DFT results

compound	case	method	remark	E_seg relative to a substitutional site in bulk HfO2 (negative if bound) [eV]
Y on the Hf sublattice at the (011) twin boundary of monoclinic HfO2	Hf-site substitutional, d = 3.3 Å from the boundary plane, q = -1, 1 solute per 1.13 nm² of boundary area	r²SCAN	not checked against measurements; no finite-size charge correction; the two grains differ in potential	-0.49